Zr4AuIn3 in P4/mmm by DFT-r2SCAN -> V/N 21.3 A^3/atom
HfZrAgAu intermetallic in P4mm by DFT-r2SCAN -> average net Bader charge per Hf atom 0.96 e, average net Bader charge per Zr atom 1.03 e, average net Bader charge per Ag atom -0.64 e, average net Bader charge per Au atom -1.19 e